Calculated properties

At the LAK on r2SCAN geometries level, an O atom (bonded to 1 In, 1 Ga and 1 Zn; 2.88 Å from the defect) at interstitial H (charge -1; as H on metal; nearest metals Zn at 1.6 Å, In at 2.5 Å, Zn at 2.7 Å, Zn at 3.0 Å and In at 3.1 Å) in underdense amorphous InGaZnO4 of density 4.75 g/cm³ (remark: such values missed their lab check; a learned potential made the glass; usually not the lowest form at this charge; includes a lasting rearrangement of the glass) shows a ¹⁷O quadrupolar coupling constant C_Q of 3.70 MHz. According to r2SCAN + T-matrix, a substitutional tantalum impurity at the tin site in rutile SnO2 (in the q = +1 charge state) (remark: not checked against measurements; the defect's scattering is probably a little low; a weak resonance can come from the cell's size) has a resonance frequency for phonon scattering of 2.4 THz.